Calculations on CrTa₂Re₂O₁₅ in C2 with r²SCAN+rVV10 yield a mass density of 6.48 g cm⁻³ and a cohesive energy of 6.10 eV atom⁻¹.